crystal & space group & system & theory & result \\
\hline
HfNbAlC & P-3m1 & (10-10) surface, 8.3 Å film & r2SCAN meta-GGA & electronic DOS in a window of about ±0.2 eV centered on the Fermi energy 0.551 states/eV per atom \\
Ni3S4 & I41/amd & Co substituting for Ni (6-fold site), 1 in 12 & DFT (PBEsol) & cell length a 6.569 Å; unit-cell parameter c 9.290 Å; average distance from the dopant site to its 6 nearest neighbors 2.218 Å; atomic volume change ΔΩ/Ω$_0$ -0.504 % \\